PBE+D3 predicts that a free-standing 2D crystal of Sb$_{2}$Se$_{2}$Te (two monolayers stacked with a 180° twist, selenium above antimony) (remark: doubtful) has an ionization potential (IP) of 4.41 eV.